First-principles data

Chromium substituting for tin (Cr_{Sn}) in tetragonal rutile SnO2 (μ_tot(q = +2) = 2 μB, μ_tot(q = +1) = 1 μB) was studied in HISS (remark: the spin is unsure; such barriers missed their lab check, and real ones can be far lower), where its classical capture barrier from the configuration-coordinate curves (electron capture at charge +2) equals 0.60 eV, its Marcus capture barrier (electron capture at charge +2) equals 0.55 eV, its classical capture barrier from the configuration-coordinate curves (hole capture at charge +1) equals 0.02 eV and its Marcus capture barrier (hole capture at charge +1) equals 0.02 eV.
Within hybrid DFT (HSE06), the phosphorus–carbon complex (P_{C}–C_{i}) in 4H-SiC (hexagonal C site, spin moment 0 μB in charge state +1 and 1 μB in charge state 0) (remark: may be a broken-symmetry spin state; it has rearranged away from the named sites; the carrier moves to other atoms on the way, and a lower barrier may exist; such barriers missed their lab check, and real ones can be far lower) is found to have a classical capture barrier from the configuration-coordinate curves (hole capture at charge 0) of 1.15 eV and a Marcus capture barrier (hole capture at charge 0) of 0.42 eV.
Within DFT (r2SCAN), sulfur substituting for oxygen (S_{O}) in ordered Hf0.5Zr0.5O2 [No. 7] (2Hf+1Zr-coordinated O site (mean 2.11 Å), net spin polarization 1 μB in the +3 charge state and 0 μB in the +2 charge state, +3 state taken in its metastable configuration) (remark: one charge is never the lowest (negative U); one charge would lose its carrier to a band; the host also self-traps holes; from an extrapolated curve; such barriers missed their lab check, and real ones can be far lower) is found to have a classical capture barrier from the configuration-coordinate curves (hole capture at charge +2) of 0.27 eV and a Marcus capture barrier (hole capture at charge +2) of 0.28 eV.
Within DFT (r2SCAN), an oxygen interstitial (O_{i}) in β-Ga2O3 [No. 12] (μ_tot(q = +1) = 1 μB, μ_tot(q = 0) = 0 μB) (remark: such barriers missed their lab check, and real ones can be far lower) is found to have a classical capture barrier from the configuration-coordinate curves (electron capture at charge +1) of 0.14 eV.
Within hybrid DFT (HSE06), Se on O's site in monoclinic ZrO2 [P21/c] (on the O site with 3 Zr neighbours at a mean 2.09 Å, net spin 1 μB at charge +1 and 0 μB at charge 0) (remark: it has rearranged away from the named sites; one charge is never the lowest (negative U); such barriers missed their lab check, and real ones can be far lower) is found to have a classical capture barrier from the configuration-coordinate curves (electron capture at charge +1) of 0.76 eV and a Marcus capture barrier (electron capture at charge +1) of 1.04 eV.
The calcium–phosphorus complex (Ca_{Ga}–P_{N}) in gallium nitride (GaN) (net spin moment: 0 μB for charge +1, 1 μB for charge 0, metastable defect configuration for charge 0) was studied in HISS (remark: a lower electronic state was found; the carrier changes its orbital on the way; one vibration describes it poorly; from an extrapolated curve; such barriers missed their lab check, and real ones can be far lower), where its classical capture barrier from the configuration-coordinate curves (electron capture at charge +1) equals 0.00 eV.
The aluminum–arsenic complex (Al_{Si}–As_{Si}) in quartz (SiO2) [No. 154] (μ_tot(q = 0) = 0 μB, μ_tot(q = -1) = 1 μB) was studied in HISS (remark: one charge is never the lowest (negative U); such barriers missed their lab check, and real ones can be far lower), where its classical capture barrier from the configuration-coordinate curves (electron capture at charge 0) equals 0.03 eV, its Marcus capture barrier (electron capture at charge 0) equals 0.02 eV, its classical capture barrier from the configuration-coordinate curves (hole capture at charge -1) equals 2.12 eV and its Marcus capture barrier (hole capture at charge -1) equals 1.10 eV.
Within HISS, Bi on Y's site in cubic Y2O3 [Ia-3] (on the Y site with 6 O neighbours at a mean 2.28 Å, net spin 0 μB at charge +2 and 1 μB at charge +1) (remark: one charge is never the lowest (negative U); from an extrapolated curve; such barriers missed their lab check, and real ones can be far lower) is found to have a classical capture barrier from the configuration-coordinate curves (electron capture at charge +2) of 1.11 eV.
Within hybrid DFT (HSE06), Bi on Si's site next to Bi on Si's site in diamond cubic Si [Fd-3m] (net spin 1 μB at charge +1 and 0 μB at charge 0) (remark: one charge is never the lowest (negative U); it has rearranged away from the named sites; the pair isn't bound at some charges; one vibration describes it poorly; such barriers missed their lab check, and real ones can be far lower) is found to have a classical capture barrier from the configuration-coordinate curves (hole capture at charge 0) of 1.35 eV.
Within hybrid DFT (HSE06), tungsten substituting for aluminum (W_{Al}) in sapphire (Al2O3) (μ_tot(q = 0) = 3 μB, μ_tot(q = -1) = 2 μB) (remark: a lower electronic state was found; a lower state was found; such barriers missed their lab check, and real ones can be far lower) is found to have a classical capture barrier from the configuration-coordinate curves (electron capture at charge 0) of 0.01 eV and a Marcus capture barrier (electron capture at charge 0) of 0.02 eV.
Bi on La's site in hexagonal La2O3 [P-3m1] (net spin 1 μB at charge +1 and 0 μB at charge 0) was studied in HISS (remark: one charge is never the lowest (negative U); the host also self-traps holes; from an extrapolated curve; such barriers missed their lab check, and real ones can be far lower), where its classical capture barrier from the configuration-coordinate curves (hole capture at charge 0) equals 0.04 eV.
Within DFT (r2SCAN), the barium–vacancy complex (Ba_{Hf}–V_{O}) in monoclinic HfO2 (O site type: 3 × Hf at mean 2.08 Å, spin polarization 1 μB at q = +1 and 0 μB at q = 0) (remark: one charge is never the lowest (negative U); the host also self-traps holes; from an extrapolated curve; such barriers missed their lab check, and real ones can be far lower) is found to have a classical capture barrier from the configuration-coordinate curves (hole capture at charge 0) of 0.12 eV and a Marcus capture barrier (hole capture at charge 0) of 0.17 eV.